Calculated properties

1. clean W(110), reaction LaCp3 → C15H14La* + H* (by C-H scission; LaCp3 = tris(cyclopentadienyl)lanthanum) at a full inhibitor layer of aniline (bound by aniline → C6H6N* + ½ H2; 2.7 per nm²), less one molecule per cell,, 1.48 nm² surface unit cell, gas-phase pressure of 10 Pa: transition-state theory on r²SCAN+rVV10 (remark: not checked against measurements; with estimated vibrations) log10 of the site-normalised net rate (s⁻¹) at 150 °C, parallel reactions not considered 4.1, log10 of the site-normalised net rate (s⁻¹) at 250 °C, parallel reactions not considered 4.1, log10 of the site-normalised net rate (s⁻¹) at 350 °C, parallel reactions not considered 4.1
2. a-HfO₂ with a surface OH coverage of 6.7 per nm², reaction O-H* + HfCp(OMe)3 → O-Hf(OMe)3* + CpH (HfCp(OMe)3 = (cyclopentadienyl)trimethoxohafnium) at a full inhibitor layer of (dimethylamino)trimethylsilane (bound by SiMe3(NMe2) + H* → SiC3H9* + C2H7N; 2.5 per nm²), less one molecule per cell,, 1.19 nm² surface unit cell, gas-phase pressure of 10 Pa: transition-state theory on HSE06-D3(BJ)//r²SCAN+rVV10 (remark: not checked against measurements; one patch of a glass that a learned potential made; with estimated vibrations) log10 of the site-normalised net rate (s⁻¹) at 150 °C, parallel reactions not considered 0.3, log10 of the site-normalised net rate (s⁻¹) at 250 °C, parallel reactions not considered -0.7, log10 of the site-normalised net rate (s⁻¹) at 350 °C, parallel reactions not considered -1.7
3. bare (100) face of TiN, reaction Ru(tmm)(CO)3 → Ru(tmm)(CO)2* + CO* (Ru(tmm)(CO)3 = tricarbonyl(trimethylenemethane)ruthenium) at a full inhibitor layer of 1,3-dimethylimidazol-2-ylidene (bound by IMe → C5H7N2* + ½ H2; 3.4 per nm²), 1.78 nm² surface unit cell, gas-phase pressure of 10 Pa: transition-state theory on rev-vdW-DF2//r²SCAN+rVV10 (remark: not checked against measurements; a product has no bond to the surface, and might desorb; an unconfirmed saddle; its electronic state is in doubt; the product can fall back, so it assumes a further step that takes 1 s; with estimated vibrations) log10 of the site-normalised net rate (s⁻¹) at 150 °C, parallel reactions not considered -13.8, log10 of the site-normalised net rate (s⁻¹) at 250 °C, parallel reactions not considered -13.7, log10 of the site-normalised net rate (s⁻¹) at 350 °C, parallel reactions not considered -13.7
4. clean Ru(0001), reaction TiI4 → TiI3* + I* at a full inhibitor layer of aniline (bound by aniline → C6H6N* + ½ H2; 1.9 per nm²), 1.57 nm² surface unit cell, gas-phase pressure of 10 Pa: transition-state theory on r²SCAN+rVV10 (remark: not checked against measurements; from a constrained structure, not a true saddle; other bonds change too; the inhibitors move aside, over an unknown barrier; with estimated vibrations) log10 of the site-normalised net rate (s⁻¹) at 250 °C, parallel reactions not considered 4.0, log10 of the site-normalised net rate (s⁻¹) at 400 °C, parallel reactions not considered 3.9, log10 of the site-normalised net rate (s⁻¹) at 550 °C, parallel reactions not considered 3.9
5. SiOCH model surface of methylated a-SiO₂ (2.8 Si-CH₃/nm², 1.4 OH/nm²), reaction O-H* + Si(OH)(OtBu)3 → O-Si(OH)(OtBu)2* + tBuOH (Si(OH)(OtBu)3 = tris(tert-butoxy)(hydroxy)silane) at a full inhibitor layer of (dimethylamino)trimethylsilane (bound by SiMe3(NMe2) + H* → SiC3H9* + C2H7N; 0.7 per nm²), 1.45 nm² surface unit cell, gas-phase pressure of 10 Pa: transition-state theory on r²SCAN+rVV10 (remark: not checked against measurements; one patch of a glass that a learned potential made; the slab may have a lower form; with estimated vibrations) log10 of the site-normalised net rate (s⁻¹) at 150 °C, parallel reactions not considered -17.9, log10 of the site-normalised net rate (s⁻¹) at 250 °C, parallel reactions not considered -15.3, log10 of the site-normalised net rate (s⁻¹) at 350 °C, parallel reactions not considered -13.5
6. bare Cu(111), reaction Si(OH)(OtBu)3 → C12H27O4Si* + H* (by O-H scission; Si(OH)(OtBu)3 = tris(tert-butoxy)(hydroxy)silane), 1.48 nm² cell, gas at 10 Pa: transition-state theory on optB88-vdW//r²SCAN+rVV10 (remark: r2SCAN+rVV10 missed its lab check on sticking probabilities; assumes that the H is carried off) log10 of the site-normalised net rate (s⁻¹) at 150 °C, parallel reactions not considered 2.5, log10 of the site-normalised net rate (s⁻¹) at 250 °C, parallel reactions not considered 1.8, log10 of the site-normalised net rate (s⁻¹) at 350 °C, parallel reactions not considered 1.3, log10 of the site-normalised net rate (s⁻¹) at 450 °C, parallel reactions not considered 0.9